{"formula": "reaction Rh(CH2CHCHCH2)(Cp)* + O* → Rh(CH2CHCCH2)(Cp)* + OH* on Rh(111) precovered with 10.2 O per nm²", "case": "surface cell area 1.57 nm²", "xc": "optB88-vdW//rev-vdW-DF2", "remark": "the same calculation in rev-vdW-DF2 missed its lab check on clean surfaces' barriers; the barrier may be too high, as the path starts above the reactants' lowest state; the clean surface was searched harder than the layer; the clean surface's cell may differ in width; it binds differently on the clean surface", "TS energy shift, covered minus clean surface, gas-referenced [eV]": 2.36}
{"formula": "H elimination from adsorbed Ir(hfac)(CO)2, Ir(hfac)(CO)2* → Ir(CF3C(O)CC(CF3)O)(CO)2* + H*, on Ir(211) at an B precoverage of 2.2 nm⁻²", "case": "1.82 nm² cell, hfac: hexafluoroacetylacetonate", "xc": "optB88-vdW//rev-vdW-DF2", "remark": "the same calculation in rev-vdW-DF2 missed its lab check on clean surfaces' barriers; it binds differently on the clean surface", "TS energy shift, covered minus clean surface, gas-referenced [eV]": 0.38}
{"formula": "HCOOH(ads) → CHOH(ads) + O(ads) on Mo(110) at a (CH3)3CN precoverage of 1.7 nm⁻²", "case": "surface cell area 1.75 nm²", "xc": "optB88-vdW//rev-vdW-DF2", "remark": "the same calculation in rev-vdW-DF2 missed its lab check on clean surfaces' barriers; the clean surface's cell may differ in width", "TS energy shift, covered minus clean surface, gas-referenced [eV]": -0.03}
{"formula": "conversion of adsorbed CH3CH2OH to adsorbed CH3CH2O plus adsorbed hydrogen on Ru(0001) covered beforehand by 1.3 hfac per nm²", "case": "1.59 nm² cell, hfac: hexafluoroacetylacetonate", "xc": "r2SCAN+rVV10//rev-vdW-DF2", "remark": "the same calculation in rev-vdW-DF2 missed its lab check on clean surfaces' barriers; the barrier may be too high, as the path starts above the reactants' lowest state; the clean surface's cell may differ in width", "TS energy shift, covered minus clean surface, gas-referenced [eV]": -0.01}